First-principles data

Compound & Theory & Remark & Energy of the triplet relative to the singlet [kJ/mol] \\
\hline
gaseous RhCl3(CO) & r2SCAN-D4//ωB97X-D3(BJ) & - & 8.3 \\
gaseous MoCpBr(CO)2 & ωB97M-V//ωB97X-D3(BJ) & - & 5.5 \\
gaseous Ru(CH3N(CH3)NH)Cl3 & ωB97M-V//ωB97X-D3(BJ) & a ground state's spin is unsure & 8.8 \\